amorphous Si3N4 with 4.3 NH2 and 4.3 NH per nm², carrying the product of Mo(C6H6)2 → Mo(C6H6)* + C6H6, reaction Mo(C6H6)* + H2 → MoH(C6H6)* + H* (with that H on an atom that held the fragment, with further changes of bonds), 1.16 nm² supercell | HSE06-D3(BJ)//r2SCAN+rVV10 (remark: not checked against measurements; a lower path may exist; includes a rearrangement of the surface; its edge-sharing tetrahedra may be unusually reactive; one patch of a glass that a learned potential made; the adsorbed molecule has a nearly broken bond; the precursor's own reaction is doubtful; the slab has a lower form) | activation barrier relative to the adsorbed state 1.58 eV
4H-silicon carbide, Tiᵢ, overall spin moment 2 μB when the defect charge is +2, 3 μB when it is +1 | DD-r2SCAN (remark: from an extrapolated curve; such barriers missed their lab check, and real ones can be far lower) | classical e⁻ capture barrier (CCD curve crossing, q_initial = +2) 1.28 eV